Computed values

compound; system; theory; remark; result
non-crystalline In–Ga–Zn oxide with [In]:[Ga]:[Zn] = 1:3:2; O atom (neighbours Ga at 1.87 Å (which has 4 O), Ga at 1.88 Å (4 O), Ga at 2.04 Å (5 O)), melt-quench model no. 2, without defects, 1 eV smearing, energy calibration from the experimental ZnO peak position; r2SCAN with half a core hole; "such values missed their lab check; a learned potential made the glass"; "onset energy of the oxygen K-edge NEXAFS spectrum at the 0.25 Mb level 533.06 eV; E_centroid (O K-edge XAS, 528–548 eV) 538.88 eV; oxygen K-edge absorption peak energy (1st of 2 peaks) 535.4 eV; energy of the 2nd of 2 peaks in the O K-edge XANES 543.0 eV"
a-InGaZnO₄ (cooling rate 270 K/ps); O atom (neighbours Ga at 1.87 Å (which has 4 O), Zn at 1.98 Å (4 O), Zn at 2.07 Å (4 O), In at 2.20 Å (6 O)), melt-quench model no. 1, without defects, 1 eV smearing, energy calibration from the experimental ZnO peak position; r2SCAN with half a core hole; "such values missed their lab check; a learned potential made the glass"; "onset energy of the oxygen K-edge NEXAFS spectrum at the 0.25 Mb level 532.31 eV; E_centroid (O K-edge XAS, 528–548 eV) 538.82 eV; X-ray energy at which the O K-edge absorption has its only peak 538.2 eV"
amorphous In-Ga-Zn oxide (In:Ga:Zn = 4:1:1); "O atom (neighbours In at 2.03 Å (which has 4 O), In at 2.14 Å (4 O), In at 2.17 Å (6 O); 2.0 Å from the defect) at an O vacancy (charge +2; the missing O was bonded to 4 In; nearest metals In at 2.2 Å, In at 2.2 Å, In at 2.7 Å, In at 3.4 Å and In at 3.7 Å), 1 eV broadening, energy scale calibrated to ZnO's measured peak"; r2SCAN with half a core hole; "such values missed their lab check; a learned potential made the glass; includes a lasting rearrangement of the glass"; "onset energy of the oxygen K-edge NEXAFS spectrum at the 0.25 Mb level 530.98 eV; E_centroid (O K-edge XAS, 528–548 eV) 538.04 eV; oxygen K-edge absorption peak energy (1st of 2 peaks) 533.3 eV; energy of the 2nd of 2 peaks in the O K-edge XANES 540.5 eV"
amorphous In-Ga-Zn oxide (In:Ga:Zn = 2:1:2); O atom (neighbours Ga at 1.80 Å (which has 5 O), Zn at 1.94 Å (4 O), In at 2.08 Å (6 O)), defect-free, quenched sample 2, 1 eV broadening, energy scale calibrated to ZnO's measured peak; r2SCAN with a full core hole; "such values missed their lab check; a learned potential made the glass"; "onset energy of the oxygen K-edge NEXAFS spectrum at the 0.25 Mb level 532.43 eV; E_centroid (O K-edge XAS, 528–548 eV) 538.55 eV; oxygen K-edge absorption peak energy (1st of 2 peaks) 534.5 eV; energy of the 2nd of 2 peaks in the O K-edge XANES 537.9 eV"